Calculated properties

According to PBE0, Cu$_2$ZnO$_4$ in I4$_1$/amd, No. 141 (remark: not the ground state) has a largest local magnetic moment (spin contribution) of 1.109 Bohr magnetons.
According to r2SCAN+rVV10, Ba$_2$MnO$_3$ in C2/c, No. 15 (remark: not the ground state) has a largest local magnetic moment (spin contribution) of 3.989 Bohr magnetons.
According to r2SCAN meta-GGA, a BaV$_2$F$_6$(10$\bar{1}$1) slab in P$\bar{3}$1m, No. 162 (14.3 Å film) (remark: not the ground state) has a largest local magnetic moment (spin contribution) of 2.433 Bohr magnetons.
At the HSE06 hybrid DFT level, CuAgB$_2$F$_{10}$ in P4, No. 75 shows a largest local magnetic moment (spin contribution) of 0.888 Bohr magnetons.
According to HSE06 hybrid DFT, a (100) slab of CaVO$_3$ (about 8 Å thick, with Se for the outermost O) has a largest local magnetic moment (spin contribution) of 1.504 Bohr magnetons.
According to DFT (PBEsol), a SrFeO$_6$I(11$\bar{2}$0) slab in P312, No. 149 (10.4 Å film) (remark: not the ground state; doubtful: two programs disagree under PBEsol) has a largest local magnetic moment (spin contribution) of 2.829 Bohr magnetons.
At the DFT (PBEsol) level, NbSi$_{15}$N$_{16}$O$_8$ in P1, No. 1 shows a largest local magnetic moment (spin contribution) of 0.446 Bohr magnetons.
According to mBEEF, Mn$_2$SnS$_4$ in Cmmm, No. 65 has a largest local magnetic moment (spin contribution) of 4.393 Bohr magnetons.
At the rVV10 level, a sheet of CoS2O6F2 in P-3 (2 layers) shows a largest local magnetic moment (spin contribution) of 2.612 Bohr magnetons.
According to r2SCAN meta-GGA, Sc$_8$CoAu$_5$Cu$_2$ in I4/mmm, No. 139 (remark: doubtful) has a largest local magnetic moment (spin contribution) of 1.633 Bohr magnetons.
According to DFT (PBEsol), a neutral H interstitial in Fr2AgSbCl6 in Fm-3m (30-atom cell) (remark: doubtful: two programs disagree under PBEsol) has a largest local magnetic moment (spin contribution) of 0.764 Bohr magnetons.
At the r2SCAN+rVV10 level, CuZrI$_6$ in C2, No. 5 shows a largest local magnetic moment (spin contribution) of 0.351 Bohr magnetons.